[r2SCAN] CaCuP4O12 (C2/c): volume = 13 Å³/atom
[r2SCAN] Eu3AuO6 (P-1): net moment = 1.8 μB/atom
[r2SCAN+rVV10] cesium barium mercury antimonide Cs₂BaHgSb₂ (Pmc2₁, #26): field gradient Vzz (Ba) = 11.0 ×10²¹ V/m², field gradient's asymmetry (Ba) = 0.07, quadrupole coupling size (Ba) = 62.5 MHz, highest NQR line (Ba) = 31.3 MHz
[r2SCAN shifted to the HSE06 gap] calcium cerium thorium nitride Ca₂CeThN₄ (P2/m, #10): refractive index at 589 nm (perpendicular to the bc plane) = 2.82, refractive index at 589 nm (along b) = 3.21, refractive index at 589 nm (along c) = 3.25
[r2SCAN] Hf-Cu-Zn compound Hf₃CuZn₈ (R3m, #160): net moment = 0.1 μB/atom
[r2SCAN+rVV10] potassium indium sulfide K₄In₂S₅ (P-1, #2): electrons per atom (filled shells, K 3p) = 6.0, band centre from the valence band top (filled shells, K 3p) = -12.99 eV, electrons per atom (filled shells, In 5s) = 0.9, band centre from the valence band top (filled shells, In 5s) = -5.82 eV, electrons per atom (filled shells, In 5p) = 1.6, electrons per atom (filled shells, S 3p) = 5.0
[r2SCAN+rVV10] potassium lithium zinc bromide K₂LiZnBr₅ (Cmc2₁, #36): hole mass (along a) = 0.76 m_e, hole mass (along c) = 21 m_e
[r2SCAN] Zr5Al4 (P63/mcm) (remark: elastically unstable): density = 5.24 g/cm³